Simulation summary

We ran PBE0@PBE on a sheet of AuHO2 (-0.75% uniaxial strain along a shortest lattice vector) (remark: doubtful) and found that its CBM depth below vacuum is 4.17 eV. We ran PBE on a sheet of SnSe (+1.2% biaxial strain in its plane) and found that its CBM depth below vacuum is 3.46 eV. When a sheet of Sb2SeTe2 (+1.5% biaxial strain in its plane) is calculated with PBE+D3 (remark: doubtful), the CBM depth below vacuum is 4.93 eV. When a 2D sheet of Br₆PbZr is calculated with HSE06@PBE, the CBM depth below vacuum is 3.53 eV. We ran LDA on a 2D sheet of CaCl₂ and found that its CBM depth below vacuum is 2.81 eV. When a 2D sheet of SeTeW (biaxial in-plane strain ε = +2.4%) is calculated with HSE06@PBE (remark: doubtful), the CBM depth below vacuum is 4.02 eV. When a 2D sheet of Mo₃Se₈W is calculated with r2SCAN, the CBM depth below vacuum is 5.29 eV. We ran HSE06 on a sheet of InI (-0.5% uniaxial strain in its plane, at right angles to a shortest lattice vector) and found that its CBM depth below vacuum is 2.50 eV. When a 2D sheet of I₄PbSn is calculated with PBEsol, the CBM depth below vacuum is 4.07 eV. We ran revPBE on a 2D sheet of SSeZr (remark: doubtful) and found that its CBM depth below vacuum is 5.56 eV. When a 2D sheet of GeSSe (biaxial in-plane strain ε = +2%) is calculated with PBE (remark: doubtful), the CBM depth below vacuum is 6.04 eV. We ran PBE on a 2D sheet of AlGaIn₂Se₆ and found that its CBM depth below vacuum is 4.20 eV. When a sheet of BiSbCl6 is calculated with WC, the CBM depth below vacuum is 4.24 eV. When a 2D sheet of S₃Se₄Sn₂TeZr₂ is calculated with HSE06@PBE (remark: doubtful), the CBM depth below vacuum is 5.65 eV. We ran PBEsol on a 2D sheet of Br₆CrFe and found that its CBM depth below vacuum is 5.90 eV. When a sheet of BiSbSe2Te (+3% biaxial strain in its plane) is calculated with HSE06@PBE, the CBM depth below vacuum is 5.01 eV.